DFT results

Task: estimate the RPBE ΔSCF on r2SCAN+rVV10 geometries result for a surface Ni atom (bonded to H and 4 Si, and to Si of the adsorbate; 0.2 Å above the adsorbate-free surface's top heavy atom; one of 2 alike) beside intact adsorbed Si2H6 on pristine NiSi(010) in the Pnma setting with b as the smallest lattice parameter (coverage = 0.89/nm2) (remark: its lab check passed, but had no case like this; the thin slab distorts; the surface is metastable, as it has a lower form; its calibration, in a metal, may not carry over; at best metastable, as a reacted form is lower).
Answer: Ni 2p3/2 BE (vs. EF, one-point calibration to experiment) 853.42 eV